Simulation summary

Formula  Symmetry  Functional  Result
La2YO3  P-3m1  r2SCAN  shear modulus 72 GPa; E 182 GPa
Sr2Ag3AsO6  C2/m  HSE06  mean atomic volume 16 Å³ per atom